1. dissociative electron ionisation of an isolated TiH2 molecule giving neutral TiH, H⁺ and 2 outgoing electrons: B2GP-PLYP-D3(BJ)//ωB97X-D3(BJ) (remark: not checked against measurements) 0 K thermochemical threshold energy 16.23 eV
2. gas-phase dissociative ionization e⁻ + Al(nPr)Cl → AlCl⁺ + nPr + 2 e⁻: r²SCAN-D4//ωB97X-D3(BJ) (remark: not checked against measurements) 0 K thermochemical threshold energy 10.37 eV
3. the gas-phase ion-pair formation e⁻ + RhCp(thf) → Rh(thf)⁺ + Cp⁻ + e⁻, thf: tetrahydrofuran: B2GP-PLYP-D3(BJ)//ωB97X-D3(BJ) (remark: not checked against measurements) 0 K thermochemical threshold energy 7.51 eV
4. the gas-phase ion-pair formation e⁻ + BMe2(AsH3) → BMe2⁻ + AsH3⁺ + e⁻: CCSD(T)//ωB97X-D3(BJ) (remark: not checked against measurements; the neutral has a lower form) 0 K thermochemical threshold energy 9.99 eV
5. dissociative electron ionisation of an isolated RuCl2 molecule giving neutral RuCl, Cl⁺ and 2 outgoing electrons: B2GP-PLYP-D3(BJ)//ωB97X-D3(BJ) (remark: not checked against measurements) 0 K thermochemical threshold energy 16.80 eV
6. reaction MoO(NH2)(g) + e⁻ → Mo(NH2)(g) + O⁻(g): PBE0-D3(BJ)//ωB97X-D3(BJ) (remark: not checked against measurements; a structure keeps a stray imaginary mode) 0 K thermochemical threshold energy 4.95 eV
7. gas-phase dissociative ionization e⁻ + IrCp(CO)(py) → Ir(CO)(py) + Cp⁺ + 2 e⁻, py: pyridine: ωB97M-V//ωB97X-D3(BJ) (remark: not checked against measurements) 0 K thermochemical threshold energy 11.39 eV
8. ion-pair production in the gas phase (e + SnF2I → SnFI⁺ + F⁻ + e): r²SCAN-D4//ωB97X-D3(BJ) (remark: not checked against measurements) 0 K thermochemical threshold energy 9.07 eV
9. gas-phase ion-pair formation e⁻ + CH2tBu → tBu⁺ + CH2⁻ + e⁻, parent molecule: neopentyl radical: r²SCAN-D4//ωB97X-D3(BJ) (remark: not checked against measurements) 0 K thermochemical threshold energy 9.96 eV
10. e + NF2Br → Br + NF2+ + 2e (dissociative ionization, gas phase): PBE0-D3(BJ)//ωB97X-D3(BJ) (remark: not checked against measurements) 0 K thermochemical threshold energy 12.65 eV
11. ion-pair production in the gas phase (e + WOCl4(OH2) → WCl4(OH2)⁺ + O⁻ + e): r²SCAN-D4//ωB97X-D3(BJ) (remark: not checked against measurements) 0 K thermochemical threshold energy 12.32 eV
12. the gas-phase dissociative ionization e⁻ + InH(NEt2) → In(NEt2) + H⁺ + 2 e⁻: B2GP-PLYP-D3(BJ)//ωB97X-D3(BJ) (remark: not checked against measurements) 0 K thermochemical threshold energy 14.46 eV